Crystal	Space group	Case	Functional	Remark	E$_f$ [eV]
Al$_5$GaPAs$_5$	R3	neutral As vacancy (site 3 of 3), 24-atom cell, chemical potentials of the pure elements	LAK	doubtful: it includes the strain energy of another functional's geometry	4.47